crystal; space group; case; method; result; measured
K3YCl6; R-3; -; HSE06; "calculated widest band gap in the vicinity of the Fermi level 6.732 eV; calculated gap between the highest occupied and lowest unoccupied levels 6.732 eV"; -
Ga2PAs; Cm; under +2% of biaxial strain in the (010) plane ({110} on the underlying cubic axes); WC; "calculated widest band gap in the vicinity of the Fermi level 0.681 eV; calculated gap between the highest occupied and lowest unoccupied levels 0.681 eV"; unstrained GaP0.5As0.5 (alloy, F-43m): band gap 2.05 eV
trigonal Ga2Pd2ScLa; P-3m1; (10-10) slab, 11.5 Å film; HSE06; calculated bandgap 0.00 eV; -
hexagonal Y3Ca; P-6m2; -; r²SCAN+D3(BJ)-ATM; density of states within about 0.4 eV of the Fermi energy 1.606 states/eV per atom; -